First-principles data

We ran DFT (PBEsol) on an atomically thin sheet of Se$_{2}$W and found that its CBM depth below vacuum is 3.47 eV.
When an atomically thin sheet of GeSe (both in-plane lattice constants changed by -3%) is calculated with DFT (LDA), the CBM depth below vacuum is 3.55 eV.
We ran HSE06@PBE on an atomically thin sheet of MoS$_{4}$W (both in-plane lattice constants changed by +2%) and found that its CBM depth below vacuum is 4.06 eV.
When an atomically thin sheet of InTe is calculated with hybrid DFT (HSE06), the CBM depth below vacuum is 3.47 eV.